Computed values

an O vacancy with added N near the interface of amorphous SiO2 on amorphous InGaZnO4, 6.4 Å into the amorphous InGaZnO4 from interface 1 by HISS (remark: one site in one model; a metastable level in HSE06; the glass itself may hold the carrier; includes a wider rearrangement of the stack; the same calculation in HSE06 missed its lab check) → +2/+1 trap level above the valence band edge of amorphous InGaZnO4 3.09 eV
near-interfacial V_O defect with one N atom added, a-Al2O3 on a-InGaZnO4, d_int = 1.6 Å (in a-InGaZnO4, from interface #2) by TASK (remark: one site in one model; a metastable level in HSE06; the glass itself may hold the carrier; includes a wider rearrangement of the stack; an unsure charge correction; the same calculation in HSE06 missed its lab check) → +3/+2 trap level above the valence band edge of amorphous InGaZnO4 1.55 eV
Sn on Ga's site with added H near the interface of amorphous HfO2 on amorphous InGaZnO4, 6.2 Å into the amorphous InGaZnO4 from interface 1 by TASK (remark: one site in one model; the glass itself may hold the carrier; the same calculation in HSE06 missed its lab check) → +2/0 trap level above the valence band edge of amorphous InGaZnO4 2.29 eV